Computed values

Within r²SCAN, Y2Hf3N6 [C2/m] is found to have a bulk modulus of 189 GPa.
Within GGA-PBEsol, PdAuTlPb [P3m1] is found to have a bulk modulus of 80 GPa.
Within r²SCAN, BaRhSiH [P4/nmm] is found to have a bulk modulus of 62 GPa.
Cs2CuVO5 [P21/m] was studied in r²SCAN+U, where its bulk modulus equals 26 GPa.